{"compound": "Ti2TaRh3", "space_group": "P4/mmm", "method": "r2SCAN meta-GGA", "CIELAB lightness": 78, "a* coordinate in CIELAB color space": 0.00, "CIE 1976 b* coordinate": 2, "C*": 2}